Calculated properties

compound  space group  case  theory  remark  result
orthorhombic Y3TaS7  Cmcm, orthorhombic  -  r2SCAN-L  -  directionally averaged hole effective mass (harmonic mean) 0.886 m_0
tetragonal URuGa5  P4/mmm, tetragonal  +1.2% [110]/[001] shear strain  v2-sregTM  not the ground state; doubtful: the run may have ended in a false, metastable or unconverged electronic or spin state  density of states within about 0.2 eV of the Fermi energy 0.595 states/eV per atom; spin polarization near the Fermi level 9.19 %; maximum local spin moment 1.825 μ_B